First-principles data

Formula & System & Method & Remark & Result \\
\hline
the gas-phase ion-pair formation e⁻ + SeH(CF3) → Se(CF3)⁺ + H⁻ + e⁻ & - & CCSD(T)//ωB97X-D3(BJ) & not checked against measurements & thermodynamic threshold (T = 0 K) 12.53 eV \\
otherwise clean Si(001)-2×1, with its top layer of Ge & reaction SiH2Cl* → SiHCl* + H* (decomposition of an adsorbed fragment; the group's H moves to a surface Ge atom that is three or more bonds from its site, and its Si atom bonds to a surface Ge atom that is three or more bonds from its site) at the two atoms of one dimer (Ge-SiH2Cl and Ge-Cl), 2.36 nm² cell & transition-state theory on rev-vdW-DF2//r²SCAN+rVV10 & r2SCAN+rVV10 missed its lab check on barriers; a lower path may exist; a state with two lone dangling bonds may have a lower, spin-polarized form & log10[k(400 °C)/s⁻¹] -2.9; log10[k(600 °C)/s⁻¹] 0.5; log10[k(800 °C)/s⁻¹] 2.7; log10[k(1000 °C)/s⁻¹] 4.1 \\
reaction Ru(chd)(CO)3* + O* → Ru(cyclo[CH2CHCHCHCHCH])(CO)3* + OH* on Ru(10-11) & chd: 1,3-cyclohexadiene & RPBE//rev-vdW-DF2 & this method puts whole depositions too far uphill & reaction energy relative to isolated adsorbed species, without coadsorbate interactions 0.24 eV \\
bilayer of H-MoSTe (S-Mo-Te from the bottom) on WSe2 in AbA BcB stacking & sites lettered from the bottom, anions in capitals, strained to a common lattice & rev-vdW-DF2 & not checked against measurements & E$_{VBM}$ − E$_{vac}$ (top side) -3.882 eV; conduction-band minimum (CBM) measured from the upper-surface vacuum level -3.525 eV \\
Co(0001) surface reaction Cp → cyclo[CCHCHCHCH] + H (all species adsorbed) & - & optB88-vdW//rev-vdW-DF2 & the same calculation in rev-vdW-DF2 missed its lab check & activation energy from the adsorbed reactant 1.16 eV \\
CH$_{3}$CHCH$_{2}$_ads on copper (111) & - & rev-vdW-DF2 & - & change in zero-point energy upon adsorption 0.02 eV; sum of net atomic Bader charges over the adsorbate 0.02 e; Δφ on adsorption at 0.9 nm² per adsorbate -0.82 eV; maximum harmonic vibrational wavenumber of the adsorbate 3099 1/cm \\
gas-phase dissociative electron attachment e⁻ + GaH(NMe2)2 → Ga(NMe2)2⁻ + H & - & PBE0-D3(BJ)//ωB97X-D3(BJ) & not checked against measurements & thermodynamic threshold (T = 0 K) 1.78 eV \\
amorphous ternary oxide containing indium and gallium in a mole ratio of 3 to 1 & In atom (bonded to 5 O; to 6 O without the defect; 2.52 Å from the defect) at an O vacancy holding one H (charge -1; as H on metal; the missing O was bonded to 3 In and 1 Ga; nearest metals In at 2.1 Å, Ga at 2.2 Å, In at 2.5 Å, In at 2.7 Å and In at 3.7 Å) & r2SCAN meta-GGA & such values missed their lab check, which had only other elements; a learned potential made the glass; it may ionize in a larger cell; metals trap two of the electrons, and in HSE06 such forms are almost never as stable as charge +1 & C_Q (e²qQ/h) of ¹¹⁵In -283 MHz; EFG asymmetry parameter η 0.79 \\
N_O in amorphous In-Zn oxide (In:Zn = 1:2) & at an O site originally bonded to Zn at 2.02 Å, Zn at 2.04 Å, In at 2.09 Å, In at 2.16 Å & HSE06 hybrid DFT & a learned potential made the glass; not checked against measurements, and a related check on crystals missed; a single hole may be bound too weakly; one site in one model & effective Hubbard correlation energy U of the defect -0.17 eV \\
reaction Si(CH3)2(OC(CF3)(CHC(CF3)(O)))* → hfac* + Si(CH3)2* on Ir(111) & hfac: hexafluoroacetylacetonate & rev-vdW-DF2 & not checked against measurements & reaction energy relative to isolated adsorbed species, without coadsorbate interactions 0.29 eV \\
stack of MoS2, WS2 and WS2 (bottom to top) in AbA CaC BcB stacking & sites lettered from the bottom, anions in capitals, strained to a common lattice & rev-vdW-DF2 & not checked against measurements & E$_{VBM}$ − E$_{vac}$ (top side) -5.386 eV; conduction-band minimum (CBM) measured from the upper-surface vacuum level -4.277 eV \\
the 180° domain wall on (100) in polar orthorhombic (Pca21) ZrO2 & with the tetragonal pattern kept and the polar layers in register, at +1% biaxial strain across the polar axis & HSE06 on r²SCAN+rVV10 geometries & not checked against measurements & calculated VBM–CBM gap (of a single domain, on the supercell's k-mesh) 5.5 eV; calculated VBM–CBM gap (with the walls, on the supercell's k-mesh) 5.5 eV; VBM shift relative to a single domain 0.00 eV; conduction-band edge shift relative to a single domain -0.02 eV \\